Calculated properties

DD-PBE0 on HSE06 geometries gives the (N<sub>O</sub> + Na<sub>Mg</sub>) complex in MgO in Fm-3m (charge +1, spin 1/2, about Cs symmetry, nucleus: Mg with 5 O at 1.92 to 2.17 Å and 1 N at 1.96 Å, 1.96 Å from the atom with the most spin) (remark: this charge is never the stable one; the isotropic part lacks core polarization) a ²⁵Mg Fermi contact term a<sub>iso</sub> of 2.57 MHz and a b(²⁵Mg) = (A∥ − a)/2 of -0.30 MHz.